crystal  space group  system  method  V/N [Å3/atom]
(V0.25Rh0.75)2O3  R-3c  random solid solution  r2SCAN+U  10.5
Cu2CdSnTe4  I-42m  -  r2SCAN+rVV10  29.7
Ni2.667Zn0.333V2O8  Cmce  random solid solution  r2SCAN+U  10.7
Y1.5Bi0.5Ir2O7  Fd-3m  random alloy  r2SCAN  12.1